Simulation summary

RhAl (CsCl prototype), Σ3 (112)[1-10] symmetric tilt grain boundary, Ti on Al site, substituting for Al 1.3 Å from the boundary plane, one solute atom per 0.87 nm²; r2SCAN meta-GGA (remark: not checked against measurements); segregation energy from a substitutional site in bulk RhAl (negative if bound) -0.11 eV